First-principles data

Compound  Symmetry  Theory  Calculated VBM–CBM gap [eV]
dicalcium ruthenate  Cmce  revPBE  0.0